First-principles data

We ran MS1 on Mn3AlB4 (Pmmm) and found that its electronic density of states near the Fermi level (within about 0.2 eV) is 0.244 states/eV per atom, its spin polarisation of the electronic states near the Fermi level is -1.56 % and its maximum local spin moment is 1.819 μB.
We ran LDA on BaCrS2 (P4/nmm) and found that its electronic density of states near the Fermi level (within about 0.2 eV) is 0.337 states/eV per atom, its spin polarisation of the electronic states near the Fermi level is -10.90 %, its maximum local spin moment is 2.950 μB, its magnetocrystalline anisotropy K per atom (K > 0 for an easy axis) is 0.077 meV per atom, its magneto-crystalline anisotropy energy (MAE) per volume (positive values favour an easy axis) is 0.558 MJ/m³ and its M_orb for the most magnetic atomic species is -0.030 μB.
When YHfGe (P4/nmm) is calculated with GAM, the electronic density of states near the Fermi level (within about 0.2 eV) is 0.884 states/eV per atom.
We ran AM05 on Nb5C4N (R-3m) (at 2.5 GPa) and found that its electronic density of states near the Fermi level (within about 0.2 eV) is 0.383 states/eV per atom.
We ran TM on NbRh (P4/mmm) and found that its electronic density of states near the Fermi level (within about 0.2 eV) is 0.829 states/eV per atom and its Fermi velocity averaged over the Fermi surface is 5.999 10⁵ m/s.
When ScTaPt4Ga2 (P-6m2) (at 6 GPa) is calculated with optB88-vdW, the electronic density of states near the Fermi level (within about 0.2 eV) is 0.448 states/eV per atom.
We ran HSE06 on Pt2CoAl3 (P4/mmm) and found that its electronic density of states near the Fermi level (within about 0.2 eV) is 0.221 states/eV per atom.
When Zr2MnAg (P4/mmm) (at 7.5 GPa) is calculated with PBEsol, the electronic density of states near the Fermi level (within about 0.2 eV) is 0.896 states/eV per atom and the Fermi velocity averaged over the Fermi surface is 3.665 10⁵ m/s.
When Ti3Co3Al2 (R32) is calculated with N12, the electronic density of states near the Fermi level (within about 0.2 eV) is 0.983 states/eV per atom.
When TiRh2Al (Fm-3m) (at the lattice parameters of TiCo2Al) is calculated with LAK, the electronic density of states near the Fermi level (within about 0.2 eV) is 0.662 states/eV per atom and the Fermi velocity averaged over the Fermi surface is 3.120 10⁵ m/s.
When Nb2Pd3Ag (P4mm) is calculated with PBEsol, the electronic density of states near the Fermi level (within about 0.2 eV) is 0.697 states/eV per atom.
We ran r²SCAN on HfTi4C5 (R-3m) (+1.5% uniaxial strain along [11-20]) and found that its electronic density of states near the Fermi level (within about 0.2 eV) is 0.132 states/eV per atom, its E_strained − E_unstrained is 3.374 meV per atom and its uniaxial stress σ (positive in tension) is 6.705 GPa.
We ran PBEsol on CdSe (Fm-3m) (+3.6% shear strain between [110] and [001]) and found that its electronic density of states near the Fermi level (within about 0.2 eV) is 0.295 states/eV per atom, its Fermi velocity averaged over the Fermi surface is 4.191 10⁵ m/s, its E_strained − E_unstrained is 2.182 meV per atom and its shear stress is 0.920 GPa.
When BiTaTe4 (C2/m) is calculated with r²SCAN+D3(BJ), the electronic density of states near the Fermi level (within about 0.2 eV) is 0.262 states/eV per atom.
We ran r²SCAN on FePt2Ni (P4/mmm) (shear strain of +6.75% between the [110] and [001] directions) and found that its electronic density of states near the Fermi level (within about 0.2 eV) is 0.566 states/eV per atom, its Fermi velocity averaged over the Fermi surface is 4.432 10⁵ m/s, its spin polarisation of the electronic states near the Fermi level is -52.05 %, its maximum local spin moment is 3.487 μB, its E_strained − E_unstrained is 24.25 meV per atom and its shear stress is 8.462 GPa.
When 1T-PdSe2 (initial symmetry C2/m) is calculated with BLYP, the electronic density of states near the Fermi level (within about 0.2 eV) is 0.411 states/eV per atom and the Fermi velocity averaged over the Fermi surface is 5.402 10⁵ m/s.
We ran HSE06 on Nb2CoCu (I4/mmm) (uniaxial strain ε = -1.5% along [110]) and found that its electronic density of states near the Fermi level (within about 0.2 eV) is 0.690 states/eV per atom, its E_strained − E_unstrained is 2.874 meV per atom and its uniaxial stress σ (positive in tension) is -4.288 GPa.
When CrRh2Te4 (C2/m) is calculated with PBEsol, the electronic density of states near the Fermi level (within about 0.2 eV) is 0.664 states/eV per atom, the spin polarisation of the electronic states near the Fermi level is 0.69 % and the maximum local spin moment is 2.824 μB.
We ran PBEsol on ScCd2TaO6 (P4/mmm) and found that its electronic density of states near the Fermi level (within about 0.2 eV) is 0.166 states/eV per atom.
When YPt2Sn (P6_3/mmc) is calculated with WC, the electronic density of states near the Fermi level (within about 0.2 eV) is 0.446 states/eV per atom.
When CaPt2GaSn (P4/nmm) is calculated with WC, the electronic density of states near the Fermi level (within about 0.2 eV) is 0.561 states/eV per atom.
When cubic Laves phase NpRu2 is calculated with r²SCAN+SOC (remark: doubtful), the electronic density of states near the Fermi level (within about 0.2 eV) is 1.309 states/eV per atom, the maximum local spin moment is 3.357 μB and the maximum absolute site-resolved orbital moment m_orb is 1.490 μB.
We ran r²SCAN on Ni2Cu (Immm) and found that its electronic density of states near the Fermi level (within about 0.2 eV) is 1.181 states/eV per atom, its Fermi velocity averaged over the Fermi surface is 2.616 10⁵ m/s, its spin polarisation of the electronic states near the Fermi level is -73.48 % and its maximum local spin moment is 0.646 μB.
When CrTe2 (Pnnm) (-0.5% biaxial strain in the (001) plane) is calculated with PBEsol (remark: not the ground state), the electronic density of states near the Fermi level (within about 0.2 eV) is 0.532 states/eV per atom, the maximum local spin moment is 2.302 μB, the E_strained − E_unstrained is 0.631 meV per atom and the average in-plane stress (σxx + σyy)/2 (tensile > 0) is -0.794 GPa.